Simulation summary

trigonal ordered AlP₀.₅Sb₀.₅ in No. 156, at 2 GPa by PBE0 => calculated lowest direct bandgap 1.626 eV
orthorhombic Ba₂Y₂AgAuSe₂Te₄ in No. 38 by DD-r²SCANH+SOC => calculated lowest direct bandgap 1.995 eV
trigonal Li₂TiN₂ in No. 164, +1.2% uniaxial strain along [1-100] by DFT (PBEsol) => calculated lowest direct bandgap 1.417 eV
trigonal K₂CuIrH₆ in No. 164, -0.5% biaxial strain in the (0001) plane by vdW-DF-cx => calculated lowest direct bandgap 1.947 eV
tetragonal AuLiCuPSe₄ in No. 82, +1.5% uniaxial strain along [001] by HSE06 hybrid DFT => calculated lowest direct bandgap 1.508 eV, strain-induced change in total energy 0.490 meV atom⁻¹, axial stress under uniaxial loading (tensile positive) 0.478 GPa
rock-salt barium oxide in No. 225, at 8 GPa by MN15-L => calculated lowest direct bandgap 1.671 eV; vs lab value: BaO (NaCl type, Fm-3m) at ambient pressure: smallest direct gap 3.98 eV (single crystal, 2 K, direct gap at X point)
hexagonal AgCuGa₂O₄ in No. 187 by DFT (PBEsol) => calculated lowest direct bandgap 1.123 eV
trigonal KYS₂ in No. 164 by BEEF-vdW => calculated lowest direct bandgap 3.076 eV
rhombohedral MgCdSeTe in No. 160 by HSE06 hybrid DFT => calculated lowest direct bandgap 1.797 eV
Al6PAs3Sb2 in P3m1 by r²SCAN+D4 => calculated lowest direct bandgap 0.959 eV
In2GaTeSe2 in P3m1, +1.6% uniaxial strain along [11-20] by HSE06+D3(BJ) => calculated lowest direct bandgap 0.710 eV
orthorhombic GaAlBN₃ in No. 44 by HSE06 hybrid DFT => calculated lowest direct bandgap 4.725 eV